Mg₄In₂N (space group #141)
functional: PBEsol
formation energy: -0.36 eV/atom

Cs₂NiH₄ (space group #139)
functional: r2SCAN
formation energy: -0.25 eV/atom